r2SCAN meta-GGA predicts that Co substituting for Al at the (101)[010] symmetric tilt grain boundary in θ-CuAl2 (4.34 solute atoms per nm²) (remark: a lower structure of the clean boundary exists) has a shortest Co-Al distance of 2.38 Å, a shortest Co-Cu distance of 2.47 Å, a Bader charge of the Co solute of -1.97 e and an expansion normal to the boundary, relative to the clean one of -0.03 Å. r2SCAN meta-GGA gives Co substituting for Sc at the Σ5 (210)[001] symmetric tilt grain boundary in L12 Al3Sc (2.68 solute atoms per nm²) a shortest Co-Al distance of 2.46 Å, a shortest Co-Sc distance of 2.65 Å and an expansion normal to the boundary, relative to the clean one of -0.17 Å.